compound; space group; method; result
orthorhombic CH₈BN; Pnma; r²SCAN+rVV10; "V_zz at the C nucleus 3.34 ×10²¹ V/m²; quadrupole asymmetry parameter for carbon 0.01; V_zz at the B nucleus 1.46 ×10²¹ V/m²; quadrupole asymmetry parameter for boron 0.11; modulus of the boron nuclear quadrupole coupling e²Qq/h 1.43 MHz; highest nuclear quadrupole resonance frequency of boron 0.718 MHz"
Sc2PdIn; P4/mmm; DFT (r2SCAN); "interband ε_2 at 3 eV 9.3; interband ε_2 at 5 eV 13"
monoclinic Y₂NiZn; P2₁/m; DFT (r2SCAN); single-crystal elastic constant C46 1.2 GPa
thortveitite-type calcium pyroarsenate; C2/m; DFT (r2SCAN); "As 4s orbital occupancy per atom 0.5; As 4s-band center vs. VBM (occupied states) -8.04 eV; As 4p orbital occupancy per atom 1.2; As 4p-band center vs. VBM (occupied states) -4.26 eV; O 2p orbital occupancy per atom 5.1; O 2p-band center vs. VBM (occupied states) -1.87 eV"